C$_{32}$H$_{30}$Cl$_{4}$N$_{4}$O$_{4}$ (space group P-1, triclinic) by r2SCAN+rVV10 -> nearest neighbours (H–O) 1.06 Å, nearest neighbours (C–H) 1.08 Å, nearest neighbours (C–O) 1.22 Å, nearest neighbours (C–N) 1.34 Å, nearest neighbours (C–C) 1.39 Å, nearest neighbours (C–Cl) 1.73 Å
Fe$_{2}$Mn$_{7}$Zr$_{3}$ (space group R-3m, rhombohedral) by DFT (r2SCAN) -> nearest neighbours (Mn–Fe) 2.46 Å, nearest neighbours (Mn–Mn) 2.51 Å, nearest neighbours (Zr–Fe) 2.93 Å, nearest neighbours (Zr–Mn) 2.98 Å